Calculations on a (0 0 1) slab of orthorhombic BaSi [Cmcm, #63] (10.4 Å thick film) with SCAN yield an electron work function of 2.49 eV.
Calculations on the (010) surface of RhCo2 [Immm] (7.2 Å film) with DFT-PBEsol yield an electron work function of 4.71 eV.
With PBE+D3(BJ), we obtain for a sheet of HfZrSe2Te2 [Pm] (2 layers) (remark: doubtful) an electron work function of 4.92 eV.
With DFT-PBEsol, we obtain for a (0 0 1) slab of monoclinic AuSn2Sb2 [C2/c, #15] (9.8 Å thick film) an electron work function of 4.23 eV.
In the lab, Fe2B (I4/mcm) shows a work function of 3.3 eV. With DFT-PBE, we obtain for a (1 0 1) slab of tetragonal Fe2B [I4/mcm, #140] (8.0 Å thick film) an electron work function of 3.96 eV.
Calculations on a (0 0 1) slab of orthorhombic W2MoSi6 [C222, #21] (19.9 Å thick film) with DFT-PBE yield an electron work function of 4.24 eV.
With DFT-PBEsol, we obtain for a (001) film of TiRuGe (about 12 Å thick (on the ordered crystal's own axes), with Si for the outermost Ti) an electron work function of 5.03 eV.
Calculations on an ultrathin sheet of tetragonal ordered NiSe0.5Te0.5 [P4mm, #99] (layer number N = 1) with DFT (LDA) (remark: doubtful) yield an electron work function of 5.21 eV.
With DFT-PBEsol, we obtain for a (1 0 1) slab of tetragonal Ti2Ag [I4/mmm, #139] (11.4 Å thick film) an electron work function of 3.50 eV.
Calculations on a (100) film of Zr2Zn (about 8 Å thick, with Au for the outermost Zn) with DFT-PBE yield an electron work function of 3.63 eV.
Calculations on a (1 0 0) slab of orthorhombic TiVO4 [Cmmm, #65] (9.8 Å thick film) with DFT-PBE yield an electron work function of 5.97 eV.
With DFT (LDA), we obtain for a (1 1 1) slab of cubic AuSn2 [Fm-3m, #225] (7.7 Å thick film) an electron work function of 4.20 eV.
In experiments on WN (phase not stated), the work function is 5 eV (capacitor top electrode material). With DFT (LDA), we obtain for a (11-20) slab of δ-WN [P-6m2, #187] (5.7 Å thick film) an electron work function of 4.71 eV.
Calculations on a slab model of the (111) surface of TiH2 (thickness ≈ 8 Å, F substituted for the outermost H) with DFT-PBE yield an electron work function of 4.06 eV.
In the lab, HfC (Fm-3m) shows a work function of 3.47 eV (298 K). With DFT-PBEsol, we obtain for the (110) surface of rock-salt HfC [Fm-3m] (8.1 Å film) an electron work function of 3.80 eV.
Calculations on a (1 1 0) slab of monoclinic OsRuAs4 [P2/m, #10] (10.6 Å thick film) with DFT (LDA) yield an electron work function of 5.14 eV.